{"formula": "gaseous Ni(CO)3(PH3)", "case": "name: tricarbonyl(phosphine)nickel", "xc": "ωB97M-V//ωB97X-D3(BJ)", "C 2p character of the added electron's orbital in the dissociated anion [%]": 60, "O 2p character of the added electron's orbital in the dissociated anion [%]": 23, "fraction of the fragmented anion's excess-electron orbital lying outside the occupied free-atom shells [%]": 12, "spatial extent (rms radius) of the excess-electron orbital in the fragmented anion [Å]": 2.4}
{"formula": "gaseous CHF3", "case": "name: trifluoromethane", "xc": "ωB97M-V//ωB97X-D3(BJ)", "remark": "the ion is at best metastable", "C 2p character of the added electron's orbital in the dissociated anion [%]": 61, "F 2p character of the added electron's orbital in the dissociated anion [%]": 30, "fraction of the fragmented anion's excess-electron orbital lying outside the occupied free-atom shells [%]": 5, "spatial extent (rms radius) of the excess-electron orbital in the fragmented anion [Å]": 1.4}
{"formula": "gaseous Ni(CO)3(SMe2)", "case": "name: tricarbonyl(dimethyl sulfide)nickel", "xc": "ωB97M-V//ωB97X-D3(BJ)", "C 2p character of the added electron's orbital in the dissociated anion [%]": 64, "O 2p character of the added electron's orbital in the dissociated anion [%]": 23, "fraction of the fragmented anion's excess-electron orbital lying outside the occupied free-atom shells [%]": 13, "spatial extent (rms radius) of the excess-electron orbital in the fragmented anion [Å]": 2.3}